Computed values

Crystal; Symmetry; Case; Functional; Remark; Calculated energy gap [eV]
Ti₅MoFe₆; Immm; +3.6% uniaxial strain parallel to [100]; r2SCAN meta-GGA; doubtful; 0.00
Ca2CrO3Br; P4/nmm; -; HSE12; not the ground state; 4.33
LaCoInGaBi; P1; -; HSE06 hybrid DFT; -; 0.00
Y₂FeC; Immm; +1% biaxial strain parallel to (001), zero out-of-plane strain; r2SCAN meta-GGA; -; 0.00
Ru2PtPdNi4; Pmm2; -; GGA-PBEsol; -; 0.00
Cr₂FeGaN; P4/mmm; biaxially strained by -1.2% in the (001) plane; PBEsol+DMFT; -; 0.00
Cl; Cmce; -; DSH; doubtful: the step to a band edge, which was taken from another method's bands, may not hold here; 6.55
YBiCu₂Te₄; P2/m; -; GW (G₀W₀@HSE06); -; 1.82